DFT results

When 3R-MoS2 is calculated with DFT (LDA), the electron effective mass is 0.58 m_e. In the lab, MoS2 (P63/mmc) shows an electron mass of 0.85 m_e (approximate, electron-doped surface layer, density of order 1e13 cm-2, ARPES).